Ni2VO4F in P21/c, No. 14 by r2SCAN+U -> shear modulus 41 GPa
La3CuO6 in P2/m, No. 10 by HSE06 -> lattice thermal conductivity in its best direction at 300 K by the Boltzmann equation in HSE06 5.42 W/(m K)
Sc2TeSe2 in Immm, No. 71 by HSE06+D3 -> computed least direct gap 1.96 eV, density 4.95 g/cm³, energy above competing phases 50 meV/atom
Ba3AlO4 in I4/mcm, No. 140 by r2SCAN -> density 5.62 g/cm³, energy above competing phases 34 meV/atom, cohesive energy 5.49 eV/atom, states at Fermi level 0.09 per eV per atom
Au3Hg in P-3m1, (10-11) surface by r2SCAN -> work function 4.55 eV
ordered Sn0.5Si0.5As in P2/m, No. 10 by r2SCAN -> formation energy -0.04 eV/atom
AgCu2TaTe4 in P-42m, No. 111, temperature: 600, bands: hse06, carriers: electrons, doping: 19 by strained cells' levels (r2SCAN, without spin-orbit coupling) -> electrons' deformation potential 1.9 eV
Na2CuAs in Cmcm, No. 63 by r2SCAN -> density 3.70 g/cm³, energy above competing phases -30 meV/atom, cohesive energy 2.70 eV/atom